Simulation summary

According to GGA-PBEsol, BaLaFeTaO$_6$ [I$\bar{4}$, no. 82] has a N(E) within ~0.2 eV of E$_F$ of 0.416 states/eV per atom, a spin polarization near E$_F$ of -100 % and a largest local spin magnetic moment μ$_{spin}$ of 3.568 μB.

According to PET-OMat-S (machine-learned potential), Ge4S3Te [C2/c] (remark: doubtful: it relaxed to a cell whose proportions differ from the given one's by over 8%) has a mean atomic volume of 24 Å^3/atom.

According to r²SCAN, InGa$_5$Al$_2$P$_2$As$_6$ [Fmm2, no. 42] ((001)-plane biaxial strain: -3%) has a mean atomic volume of 22 Å^3/atom.

At the GGA-PBEsol level, NiPd$_2$Fe [P4/mmm, no. 123] ((001)-plane biaxial strain: +1%) shows a magnetization M of 1.1 μB per atom.

According to HSE, HgAl$_2$Po$_4$ [I$\bar{4}$, no. 82] ((001)-plane biaxial strain: +1%) has a calculated E$_{gap}$ of 0.9 eV.

At the r2SCAN+rVV10 level, Ag$_2$CoI$_4$ [P$\bar{4}$2m, no. 111] (magnetic configuration: parallel) shows a largest local spin magnetic moment μ$_{spin}$ of 2.444 μB.

According to PET-OMAD-S (machine-learned potential), Ti$_3$Mo$_5$ [Imm2, no. 44] has a mean atomic volume of 15 Å^3/atom.

At the GGA-PBEsol level, Re13Fe3 [Amm2] shows a mean atomic volume of 14 Å^3/atom.